DFT results

When the (110) surface of TlAs (F-43m) (11.2 Å film) is calculated with PBEsol, the ionization energy is 4.58 eV.